DFT results

When a (11-20)-oriented surface of CuPt-ordered Ga0.5Al0.5As (t_film = 6.1 Å) is calculated with LDA, the ionization potential is 5.41 eV. When a (0001) film of Cu (about 13 Å thick, with Rh for the outermost Cu) is calculated with PBE, the work function is 5.44 eV. We ran PBEsol on MgCo2 (P6_3/mmc) and found that its density of states within about 0.4 eV of the Fermi level is 1.133 states/eV per atom, its spin polarisation near the Fermi level is -48.50 % and its largest spin moment on one atom is 1.322 μB. We ran PET-MAD-S 1.6 (machine-learned potential) on In4Ga3P6As (Cm) and found that its energy of formation is -0.41 eV per atom. When beta-Sn3N4 (P6_3/m) is calculated with HSE06, the theoretical smallest direct gap is 1.383 eV. When Sn3N4 (γ, spinel, Fd-3m) is measured, the band gap is 1.6 eV (direct, approximate). We ran r2SCAN+D3(BJ)-ATM on the neutral F interstitial in alpha-Sn (supercell size: 32 atoms, reference: pure elements) (remark: doubtful) and found that its defect formation energy is -2.66 eV. We ran PBEsol on a neutral Al vacancy in In3GaAl2Sb6 (P-4m2) (24-atom cell, from the pure elements) and found that its defect formation energy is 2.17 eV. When a (11-20)-oriented surface of CdMnTe2 (P-3m1) (t_film = 4.1 Å) is calculated with PBEsol, the net moment is 1.25 μB per atom. When CoAgAl2 (P4/mmm) is calculated with PBE, the density of states within about 0.2 eV of the Fermi level is 0.319 states/eV per atom, the mean Fermi velocity is 6.846 10⁵ m/s, the spin polarisation near the Fermi level is 13.71 % and the largest spin moment on one atom is 0.539 μB. We ran PET-OMat-S (machine-learned potential) on a (11-20)-oriented surface of ordered AlAs0.5Sb0.5 (P3m1) (t_film = 6.3 Å) and found that its surface energy is 0.52 J/m². We ran r2SCAN on N-site P (next to 4 Hf and 2 Zr) in ordered Hf0.5Zr0.5N (P-1) (sublattice concentration 1/16) (remark: doubtful: it includes the strain energy of another functional's geometry) and found that its substitution energy is 3.22 eV. When the (100) surface of Pt2GeSi (Pmn21) (3.7 Å film) is calculated with PBE, the work function is 4.83 eV. When a two-dimensional (2D) nanosheet of Sn2SSe2Te (Pm) (1 monolayer) is calculated with rev-vdW-DF2 (remark: doubtful), the work function is 5.55 eV. When Ti substituting for Hf in a sheet of HfSe2 (1 in 12) is calculated with PBEsol, the lattice constant a is 3.691 Å, the height between the outermost atoms is 3.155 Å, the mean distance from the doped site to its 6 nearest neighbours is 2.571 Å and the change in area per atom is -0.853 %. We ran rev-vdW-DF2 on Nb2MoWS4Se4 (Pm) and found that its volume is 20.1 Å³ per atom. When the (11-20) surface of MgHgZn2S4 (P3m1) (3.9 Å film) is calculated with PBEsol, the surface energy is 0.34 J/m².